First-principles data

Ni3Na2O5 [P-1], start: HSE06 by G₀W₀@HSE06 => bandgap from single-shot GW on top of HSE06 0.97 eV, minimum spin-conserving direct band gap (HSE06+G0W0) 0.97 eV, CBM exchange splitting (G0W0, HSE06 starting point) 0.00 eV, VBM spin splitting (G0W0, HSE06 starting point) 0.00 eV